Crystal, Symmetry, System, Method, Electron work function [eV]
Pt2Al3, P-3m1, (0001) surface, DFT (r2SCAN), 4.30